We ran r²SCAN on CsScW2O8 (space group P-3m1) and found that its net spin moment is 0.00 μB per atom.
When Cl1 In1 O1 (space group Pmmn) is calculated with optB86b-vdW, the net spin moment is 0.00 μB per atom.
We ran r²SCAN on Cs1 O8 Rb2 Ta1 (space group I-42m) and found that its static relative permittivity is 9.5.
When C1 O3 Pb1 (space group R-3c) is calculated with HSE06, of the electrons alone, at long wavelengths, the birefringence Δn is 0.197 and the index of refraction is 1.859. Experiment gives C1 O3 Pb1 (cerussite, Pnma) a size of the birefringence of 0.275 (at 589 nm) and a refractive index of 2.08 (at 589 nm).